CrSi2-type tantalum digermanide, (0001) face, 13.6 Å film by GGA-PBE → workfunction 4.38 eV